PBEsol ΔSCF on r²SCAN+rVV10 geometries gives a surface Zr atom (bonded to 6 O, and to Cl of the adsorbate; 1.6 Å below the adsorbate-free surface's top heavy atom; one of 2 alike) beside intact adsorbed HfCl4 on hydroxylated (-111) surface of monoclinic ZrO2 with 4.5 bridging OH groups per nm² (surface coverage 0.75 nm⁻²) (remark: its lab check passed, but had no case like this; a bond of the surface opens; less sure for a transition metal in a compound) a core-level Zr 3d5/2 binding-energy shift (relative to the substrate's own line) of 0.12 eV. PBEsol ΔSCF on r²SCAN+rVV10 geometries predicts that a Zr atom (in C4H12N2Zr; bonded to 2 N, and to 3 O of the surface) of the adsorbed product of the step O-H* + O-Zr(NMe2)3* → (O)2Zr(NMe2)2* + HNMe2 (earlier: Zr(NMe2)4 binds at O-H and loses NMe2 as HNMe2) on hydroxylated α-Al2O3(0001), with 15.3 bridging OH per nm² (coverage 0.73 per nm²) (remark: not checked against measurements; the product may have lower forms; less sure for a transition metal in a compound) has a core-level Zr 3d5/2 binding-energy shift (relative to Zr bonded to 4 N in gaseous Zr(NMe2)4) of -0.35 eV. PBEsol ΔSCF on r²SCAN+rVV10 geometries gives a Zr atom (in C7H13N2Zr; bonded to 2 N and 5 C, and to O of the surface) of the adsorbed product of the step O-Zr(C5H5)(NMe2)2* + NH3 → O-Zr(C5H5)(NH2)(NMe2)* + HNMe2 (earlier: ZrCp(NMe2)3 binds at O-H and loses NMe2 as HNMe2) on α-cristobalite SiO2(101) with 4.9 Q³ silanols/nm² (surface coverage 0.61 nm⁻²) (remark: not checked against measurements; the product may have lower forms; less sure for a transition metal in a compound) a core-level Zr 3d5/2 binding-energy shift (relative to Zr bonded to 3 N and 5 C in gaseous ZrCp(NMe2)3) of 1.03 eV.